Crystal & Symmetry & Functional & Average volume per atom [Å³/atom] \\
\hline
tetragonal TaSbSe5 & I4mm & MACE-MPA-0 (machine-learned potential) & 47.4 \\